Simulation summary

Compound, Space group, System, Method, Remark, Result
cubic Ge3P4, "P-43m, No. 215", "Si substituting for Ge (Si_Ge), 1 of 24 replaced", PBEsol, -, calculated gap between the highest occupied and lowest unoccupied levels 0.000 eV
Cd3Zn2Te5, Cm, "(010) surface, 4.5 Å film", BEEF-vdW, doubtful: it includes the strain energy of another functional's geometry, specific surface energy 0.2 J/m2
tetragonal Rh2Pt, "I4/mmm, No. 139", "neutral Pt-on-Rh antisite (Pt_Rh), 27-atom cell, Pt-rich growth conditions", MS1, doubtful: it includes the strain energy of another functional's geometry, formation energy E_f -0.1 eV
orthorhombic CuSiO3, "Pmma, No. 51", "Fe substituting for Si (Fe_Si), 1 of 6 replaced", r2SCAN+rVV10, not the ground state, a 8.344 Å; b lattice parameter 2.859 Å; lattice constant c 4.676 Å; ⟨d⟩ from the doped site to its 4 NNs 1.863 Å; atomic volume change ΔΩ/Ω0 -0.406 %
rhombohedral Al4C3, -, "Na substituting for Al (Na_Al) (1-fold site), 6.25% Na-doped", PBEsol+D3(BJ)+SOC, "doubtful: the moment doesn't fit the electron count, so bands are partly filled on this k-mesh", total magnetic moment per cell 1.147 Bohr magnetons; largest local spin magnetic moment μ_spin 0.271 Bohr magnetons; magnitude of the largest atomic orbital magnetic moment 0.000 Bohr magnetons
trigonal Ca2Pd6As3, "P31m, No. 157", "Cd substituting for Ca (Cd_Ca), 1 of 6 replaced", BEEF-vdW, -, ΔE_sub 2.5 eV
tetragonal AgFeRh4AlGa, "I-4m2, No. 119", -, PBEsol, -, electronic density of states near the Fermi level (within about 0.4 eV) 0.609 states/eV per atom; spin polarisation near the Fermi level -4.90 %; Voigt–Reuss–Hill shear modulus 73.93 GPa; VRH Young's modulus 198.4 GPa; highest Γ-point phonon frequency of the simulation cell 328.3 1/cm; largest local spin magnetic moment μ_spin 3.199 Bohr magnetons
monoclinic SrCuInSe3, "P2_1/m, No. 11", -, HSE06, -, a 8.440 Å; b lattice parameter 4.090 Å; lattice constant c 8.832 Å; volumetric mass density 5.648 g cm⁻³; ⟨dNN⟩ 2.668 Å; lattice angle β of the conventional cell 104.1 degrees
KMnSbI6, P312, "(11-20) surface, 11.3 Å film", HSE06, doubtful: the result may have an error that comes from the set-up or the analysis, largest local spin magnetic moment μ_spin 4.664 Bohr magnetons
orthorhombic V5B2Ge, "Fmmm, No. 69", "Ga substituting for Ge (Ga_Ge), 1 of 4 replaced", HSE06, -, ΔE_sub 1.2 eV
La3IrPt, C2/m, "(001) surface, 9.4 Å film", r²SCAN, -, electronic density of states near the Fermi level (within about 0.2 eV) 0.737 states/eV per atom
tetragonal FeCo2Pt, "I-4m2, No. 119", -, EAM (force field), without LO-TO splitting, ω_max(Γ) 277 1/cm